First-principles data

LaScO3 (P3m1) was studied in PET-OMat-S (machine-learned potential), where its lowest zone-center optical phonon frequency (negative if imaginary) equals 126.0 1/cm.
CuAlSiSe4 (I-4) (-1.5% biaxial strain in the (001) plane) was studied in DFT-PBE, where its lowest zone-center optical phonon frequency (negative if imaginary) equals 73.95 1/cm.